Calculations on orthorhombic CdTa₂O₆ [Imm2] with MACE-MPA-0 (machine-learned potential) yield an energy of formation of -2.62 eV/atom.

With GAM, we obtain for Pb2BiInS5 [Cmc21] (remark: doubtful: it relaxed to a cell whose proportions differ from the given one's by over 8%) an energy of formation of -0.39 eV/atom.

Calculations on orthorhombic ZrTi₂O [Imma] with PBEsol (remark: doubtful: the cells may differ in a second way, such as a distortion that only some of them made, so their differences needn't come from the stated change) yield an energy of formation of -1.52 eV/atom.

Calculations on tetragonal NaPVO₄ [I4̄] with OFR2 (remark: doubtful: it includes the strain energy of another functional's geometry) yield an energy of formation of -1.98 eV/atom.